Computed values

Crystal; Space group; System; Functional; Remark; Result
1T-palladium ditelluride; -; -; PBEsol; -; mean density of states in a window of roughly ±0.4 eV centred on EF 0.491 states/eV per atom
Y3ZrRh4; No. 123; -; HSE06; -; mean density of states in a window of roughly ±0.4 eV centred on EF 0.434 states/eV per atom
Ru2GaP; No. 123; neutral vacancy on the ruthenium sublattice, periodic cell with 32 atoms; PBEsol; doubtful: the average over energy may be far from the value at the Fermi level itself, and can even change the other way; mean density of states in a window of roughly ±0.4 eV centred on EF 0.326 states/eV per atom
Mn3Ge; No. 194; beryllium substitutional on germanium, x_Be = 8.33%; PBEsol; -; "mean density of states in a window of roughly ±0.4 eV centred on EF 1.221 states/eV per atom; spin polarization ratio near the Fermi energy 40.30 %; M_tot per cell 48.13 Bohr magnetons; largest single-site spin moment (m_max) 1.507 Bohr magnetons"